Computed values

According to LAK on r2SCAN geometries, an O atom (bonded to 2 In and 1 Ga; 3.21 Å from the defect) at an O vacancy (charge 0; the missing O was bonded to 1 In, 1 Ga and 1 Zn; nearest metals Zn at 1.7 Å, Ga at 1.7 Å, In at 2.5 Å, Ga at 2.6 Å and In at 2.9 Å) in amorphous InGaZnO4 (remark: such values missed their lab check; a learned potential made the glass; includes a lasting rearrangement of the glass) has a ¹⁷O quadrupole coupling constant (C_Q) of 5.20 MHz.